Crystal & Space group & Case & Method & Substitution energy E_sub [eV] \\
\hline
Zn2Cd2S3Se & Amm2, #38 & Hg incorporated on the Zn sublattice (Hg_Zn), 1 out of 8 & DFT (PBEsol) & 1.2 \\